the (110) tetragonal Pb₂Sn₂SSe₃ surface in P4mm, no. 99 (9.0 Å film) was studied in sX-LDA, where its ionization energy equals 4.47 eV.
the (010) orthorhombic Ce₂Ru₂Al surface in Cmce, no. 64 (9.9 Å film) was studied in hybrid DFT (HSE06) (remark: doubtful: it includes the strain energy of another functional's geometry), where its surface energy equals 1.40 J/m².
The (100) surface of Sc4Ge2O in I4/mmm (10.3 Å film) was studied in DFT (r2SCAN), where its mean distance to the nearest neighbour equals 2.422 Å, its distance between the film's outermost nuclei equals 8.674 Å and its shortest distance between two atoms equals 2.075 Å.
A neutral Zn vacancy (13-fold site) in NiAg2Zn5 in I4/mmm (32-atom cell) was studied in DFT (r2SCAN), where its density of states within about 0.4 eV of the Fermi level equals 0.262 states/eV per atom.
The neutral Ag vacancy (4-fold site) in tetragonal La₂Ag₃Zn₄In in P4̄m2, no. 115 (30-atom cell, from the pure elements) was studied in DFT (r2SCAN), where its formation energy equals 1.06 eV.
the (100) tetragonal Y₂Zn₂Al surface in P4/mbm, no. 127 (13.8 Å film) was studied in hybrid DFT (HSE06) (remark: doubtful: it includes the strain energy of another functional's geometry), where its surface energy equals 1.23 J/m².
Within OFR2, O on the F site in rhombohedral SrCaF₂ in R3̄m, no. 166 (25% O) (remark: doubtful: the average over energy may be far from the value at the Fermi level itself, and can even change the other way) is found to have a density of states within about 0.4 eV of the Fermi level of 0.257 states/eV per atom.
Within mBEEF, Nb on the Zr site in hexagonal HfZrSbAs in P6₃mc, no. 186 (1 in 8) is found to have a density of states within about 0.4 eV of the Fermi level of 0.301 states/eV per atom.
Within hybrid DFT (HSE06), CoPtNi2 in P4/mmm (remark: doubtful: the cell isn't fully relaxed) is found to have a formation energy of -0.35 eV per atom.
Within rVV10, Zn on the Nb site (site 1 of 3) in 4H-NbSe₂ (25% Zn) is found to have a density of states within about 0.4 eV of the Fermi level of 0.663 states/eV per atom.
Within hybrid DFT (HSE06), W on the Ta site (site 1 of 4) in tetragonal Ta₅Mo₃ in I4mm, no. 107 (1 in 20) is found to have a density of states within about 0.4 eV of the Fermi level of 0.694 states/eV per atom.
Within DFT (r2SCAN), a neutral Ti vacancy in TiSn2 in Fddd (36-atom cell) is found to have a mean outward shift of the defect site's first shell of neighbours of -0.046 Å and a largest shift of a host atom of 0.223 Å.